Calculated properties

PBEsol+DMFT gives the (100) surface of Ru<sub>2</sub>Co<sub>3</sub> [C2/m, monoclinic] (7.2 Å film) a long-time d-shell moment in the paramagnet (maximum over sites) of 0.888 μ_B, a highest instantaneous on-site magnetic moment of the d electrons of 1.699 μ_B and a quasiparticle mass renormalization of 2.059.
r2SCAN+rVV10 gives the (100) surface of Ni4Cu5 [I4/mmm] (11.2 Å film) a total magnetic moment per atom of 0.23 μB/atom.
PET-OMAD-S (machine-learned potential) gives Pb substituting for Bi (site 1 of 2) in Ca8Bi5S [I-4] (1 in 10) a substitution energy E<sub>sub</sub> of 1.23 eV.
PBE0 gives Ga<sub>6</sub>AlAs<sub>7</sub> [I-4m2, tetragonal] a calculated max. energy gap near E<sub>F</sub> of 2.050 eV and a calculated E<sub>LUMO</sub> − E<sub>HOMO</sub> of 2.050 eV.
r2SCAN meta-GGA predicts that the point defect La<sub>Hf</sub> in scheelite-type HfGeO<sub>4</sub> (1 in 4) has a cell parameter a of 4.921 Å, a cell length c of 10.89 Å, an average bond length at the dopant site (8 nearest neighbors) of 2.428 Å and an atomic volume change ΔΩ/Ω<sub>0</sub> of 6.433 %.
HSE06 hybrid DFT predicts that Co substituting for Fe in FeAsO4 [C2] (1 in 4) has a calculated E<sub>LUMO</sub> − E<sub>HOMO</sub> of 3.361 eV, a net spin magnetisation per cell of 1 μ_B and a largest on-site spin moment of 4.167 μ_B.
HSE06 hybrid DFT predicts that a neutral O vacancy (site 1 of 3) in a sheet of PdN2O6 (36-atom cell) (remark: doubtful) has a conduction band minimum below the vacuum level of 4.73 eV.
r2SCAN+D3(BJ) predicts that SrSeO<sub>3</sub> [P2<sub>1</sub>/m, monoclinic] (remark: doubtful: it includes the strain energy of another functional's geometry) has a formation enthalpy of -2.13 eV per atom. Experimentally, SrSeO3 (phase not stated) has a formation enthalpy of -250.4 kcal/mol (298 K).
DFT (PBEsol) gives the (11-20) surface of ordered Mg<sub>0.5</sub>Cd<sub>0.25</sub>Hg<sub>0.25</sub>Te [P3m1, trigonal] (9.2 Å film) an E<sub>vac</sub> − E<sub>VBM</sub> of 5.48 eV.
HSE06 hybrid DFT predicts that the neutral point defect Va<sub>Sb</sub> in Au<sub>2</sub>GeSb [R-3m, rhombohedral] (28-atom cell) (remark: doubtful: the cell's symmetry or starting geometry may have kept it from a lower structure) has a DOS near E<sub>F</sub> (about ±0.4 eV) of 0.434 states/eV per atom.
PBEsol+D3(BJ) gives the neutral point defect Te<sub>Se</sub> (site 2 of 3) in ordered InTe<sub>0.5</sub>Se<sub>0.375</sub>S<sub>0.125</sub> [P3m1, trigonal] (48-atom cell) a calculated E<sub>LUMO</sub> − E<sub>HOMO</sub> of 0.040 eV.
r2SCAN+rVV10 gives a sheet of ordered SnS<sub>0.5</sub>Se<sub>0.5</sub> [Pmc2<sub>1</sub>, orthorhombic] (4 layers) (remark: doubtful) a conduction band minimum below the vacuum level of 3.81 eV.
DFT-LDA gives Ta substituting for Nb in Nb2Ga3Al3 [P-4m2] (1 in 8) (remark: doubtful: it includes the strain energy of another functional's geometry) a substitution energy E<sub>sub</sub> of 0.49 eV.
DFT (PBEsol) predicts that the (10-10) surface of LiGaPb2O6 [P-31m] (4.7 Å film) has a calculated minimum direct energy gap of 0.374 eV.
HISS+SOC gives the (100) surface of Hf<sub>2</sub>PtGa<sub>2</sub> [C2/m, monoclinic] (9.0 Å film) a calculated energy gap of 0.00 eV.
LDA+U gives TmPtP [P-6m2, hexagonal] a total magnetic moment per atom of 0.44 μB/atom.
DFT-LDA gives Cs2MgBr4 [I4/mmm] a V/N of 33.5 Å³ per atom.
DFT (PBEsol) gives a (101) film of Ir<sub>3</sub>Si (about 11 Å thick) a DOS near E<sub>F</sub> (about ±0.2 eV) of 0.784 states/eV per atom.
DFT (PBEsol) predicts that Y<sub>2</sub>CoGa<sub>2</sub> [C2/m, monoclinic] has a formation enthalpy of -0.58 eV per atom.
SevenNet-0 (machine-learned potential) predicts that HfTi2GeO8 [Cmmm] has a V/N of 11.0 Å³ per atom.
HSE06 hybrid DFT predicts that BaPb<sub>3</sub>S<sub>4</sub> [P4/mmm, tetragonal] has a V/N of 28.2 Å³ per atom.
AM05 gives Te substituting for As in chalcopyrite CdGeAs2 [I-42d] (1 in 16) (remark: doubtful: it includes the strain energy of another functional's geometry) a substitution energy E<sub>sub</sub> of 0.40 eV.
HSE06 hybrid DFT predicts that BeCd3Te4 [I-42m] has a cell parameter a of 6.331 Å, a cell length c of 12.58 Å, a density of 5.644 g/cm³, a mean nearest-neighbor separation of 2.605 Å and a shortest interatomic distance of 2.466 Å.
r2SCAN+SOC predicts that the neutral point defect Ga<sub>In</sub> (site 1 of 2) in In<sub>2</sub>GaAsSb<sub>2</sub> [P-4m2, tetragonal] (24-atom cell, from the pure elements) (remark: doubtful: it includes the strain energy of another functional's geometry) has a formation enthalpy of 0.07 eV.